Calculated properties

We ran ωB97X-D3(BJ) on the product complex of the gas-phase ligand exchange GaH(C2H5)2 + AlH3 → GaH2(C2H5) + AlH2(C2H5) (singlet) and found that its separation of the aluminum and carbon atoms between which the reaction forms a bond is 1.95 angstrom and its Mayer bond order of the Al–C bond formed in the reaction is 1.05.
When O-site P (PO) in wurtzite zinc oxide (space group P63mc, no. 186) (total magnetization (μB): 1 for q = 0, 0 for q = -1) is calculated with DD-r²SCAN (remark: such values missed their lab check), the emission linewidth at 0 K for hole capture by the -1 charge state is 0.37 eV.
When H at an interstitial site in amorphous In-Al-Zn oxide (In:Al:Zn = 3:1:2 at. ratio) (simulation cell of 154 atoms, sample ID 5) is calculated with DD-PBE0 (remark: a learned potential made the glass; not checked against measurements), the position of the (+1/-1) defect level below the bottom of the conduction band (energetically most favourable site for each charge, hydride centres only at -1) is -0.54 eV and the thermodynamic (+1/-1) level measured downwards from the conduction band minimum, with the site optimized separately for each charge state is -0.23 eV.
We ran HSE06 + one-dimensional multiphonon theory on Mg on Al's site in theta-Al2O3 (space group C2/m) (on the Al site with 6 O neighbours at a mean 1.93 Å, net spin 1 μB at charge 0 and 0 μB at charge -1) (remark: from an extrapolated curve; near or past the s-wave limit, so it only shows fast capture; such values missed their lab check badly, and real capture can be far faster) and found that its direct non-radiative multiphonon capture cross-section for holes at room temperature, defect initially in charge state -1 is 4.2e-12 cm², its direct non-radiative multiphonon capture cross-section for holes at 150 K, defect initially in charge state -1 is 8.1e-12 cm², its direct non-radiative multiphonon capture cross-section for holes at 450 K, defect initially in charge state -1 is 2.9e-12 cm², its nonradiative hole capture coefficient at room temperature, direct multiphonon emission, for a centre initially in charge state -1 is 1.9e-05 cm³/s and its Ea of the hole-capture cross-section σp(T) around 300 K (initial charge state q = -1) is -0.02 eV.